cubic TcCaF₆ [Fm3̄m, cubic] / DFT (LDA) (remark: doubtful: the average over energy may be far from the value at the Fermi level itself, and can even change the other way) / near-Fermi-level density of states (DOS, window half-width ≈ 0.4 eV) 1.013 states/eV per atom
orthorhombic Sc₄SbS₂ [Cmcm, orthorhombic] / rev-vdW-DF2 (remark: doubtful: it includes the strain energy of another functional's geometry) / formation energy per atom -1.53 eV/atom
V11Cr [Cmmm], (010) surface, 18.8 Å film / HSEsol (remark: doubtful: it includes the strain energy of another functional's geometry) / surface energy σ 2.85 J m-2
Au₄MnY, (110) film, about 8 Å thick / DFT-r2SCAN / near-Fermi-level density of states (DOS, window half-width ≈ 0.2 eV) 0.453 states/eV per atom / spin polarization ratio near the Fermi energy -28.83 % / highest spin magnetic moment among all atomic sites 4.458 μB